DFT results

baddeleyite-type HfO<sub>2</sub>, lutetium–vacancy complex (Lu<sub>Hf</sub>–V<sub>O</sub>), charge 0, spin 1/2, on the O site with 3 Hf at a mean 2.08 Å, about C1 symmetry, nucleus: O with 2 Hf at 2.02 to 2.04 Å and 1 Lu at 2.21 Å, 3.67 Å from the atom with the most spin by r²SCAN on HSE06 geometries (remark: in a test radical the isotropic part was over 25% off the all-electron value) => a<sub>iso</sub>(¹⁷O) -9.81 MHz, anisotropic ¹⁷O hyperfine coupling constant b (A∥ = a + 2b) -2.52 MHz
monoclinic ZrO<sub>2</sub> in P2<sub>1</sub>/c, chlorine–tantalum complex (Cl<sub>O</sub>–Ta<sub>Zr</sub>), charge +1, spin 1/2, on the O site with 3 Zr at a mean 2.09 Å, about C1 symmetry, nucleus: O with 2 Zr at 2.08 to 2.11 Å and 1 Ta at 2.10 Å, 2.1 Å from the atom with the most spin by r²SCAN on HSE06 geometries (remark: in a test radical the isotropic part was over 25% off the all-electron value) => a<sub>iso</sub>(¹⁷O) -1.74 MHz, anisotropic ¹⁷O hyperfine coupling constant b (A∥ = a + 2b) -4.21 MHz
alpha-Al<sub>2</sub>O<sub>3</sub> in R-3c, carbon–fluorine complex (C<sub>O</sub>–F<sub>O</sub>), charge +1, spin 1, about C1 symmetry, nucleus: O with 4 Al at 1.86 to 2.09 Å, 2.56 Å from the atom with the most spin by PBEsol on HSE06 geometries (remark: the ground state is unsure) => a<sub>iso</sub>(¹⁷O) -16.1 MHz, anisotropic ¹⁷O hyperfine coupling constant b (A∥ = a + 2b) -6.16 MHz, nuclear quadrupole coupling constant of ¹⁷O 2.49 MHz, local spin population from Voronoi analysis 0.078 electrons
HfZrO<sub>4</sub> in Pc, magnesium–tungsten complex (Mg<sub>Hf</sub>–W<sub>Hf</sub>), polar orthorhombic phase, Hf and Zr in alternate (001) planes, charge -2, spin 1, about C1 symmetry, nucleus: O with 1 W at 2.06 Å, 1 Hf at 2.13 Å and 1 Zr at 2.14 Å, 2.06 Å from the atom with the most spin by DD-PBE0 on HSE06 geometries => a<sub>iso</sub>(¹⁷O) 2.19 MHz, anisotropic ¹⁷O hyperfine coupling constant b (A∥ = a + 2b) 2.21 MHz, nuclear quadrupole coupling constant of ¹⁷O 2.70 MHz, local spin population from Voronoi analysis 0.076 electrons